Computed values

## orthorhombic PbO
GW (G₀W₀@PBEsol) results
computed band gap Eg: 2.61 eV
expt.: band gap = 2.8 eV (massicot)

## CdTeMoO₆, two-dimensional crystal
PBE0@PBE results
computed band gap Eg: 5.37 eV